LiZn2ScSe4 (I-42m, tetragonal) / vdW-DF2 (remark: without LO-TO splitting) / top optical phonon: 316 cm⁻¹